| Crystal | Space group | Functional | Fröhlich scattering fraction for electrons in the impurity-free crystal at 300 K [%] | n-type power factor anisotropy at 300 K (AMSET, best-axis peak over worst-axis value at the same doping) | Maximum n-type power factor along the best axis at 300 K (AMSET) [μW/(cm K²)] | Electrical conductivity at an electron concentration of 10¹⁹ cm⁻³ and 300 K (AMSET) [S/cm] | Electron mobility at n = 10¹⁹ cm⁻³ and 300 K (AMSET) [cm²/Vs] |
|---|---|---|---|---|---|---|---|
| OsSbTe | P2_1/c, #14 | AMSET without the carriers' screening of phonons (r2SCAN's bands fitted to HSE06's, with spin-orbit coupling) | 83 | 2.0 | 8.5 | 28 | 17 |